Calculated properties

rhombohedral magnesium zinc oxide MgZnO$_2$ (space group R-3m, No. 166) | DFT (PBEsol) | total-energy difference E − E_P-6m2 -6.54 meV atom⁻¹